Calculated properties

We ran DFT-r2SCAN on an isolated sheet of SnO (under an in-plane biaxial strain of +1.2%) and found that its strain-induced change in total energy is 2.742 meV per atom and its average in-plane stress (tensile positive) is 1.001 N/m.
We ran PET-OMat-S (machine-learned potential) on Si7C3Ge4 (R3m) (-3% biaxial strain in the (0001) plane, other dimensions held) and found that its strain-induced change in total energy is 18.05 meV per atom and its mean biaxial stress (tension positive) is -6.252 GPa.
When BiSb (R3m, No. 160) (+3% (11-20) biaxial strain) is calculated with DFT-PBEsol (remark: doubtful), the strain-induced change in total energy is 12.74 meV per atom.
We ran MEAM (force field) on 14H-SiC (P3m1) (-3.6% biaxial strain in the (0001) plane) and found that its strain-induced change in total energy is 46.96 meV per atom and its mean biaxial stress (tension positive) is -20.42 GPa.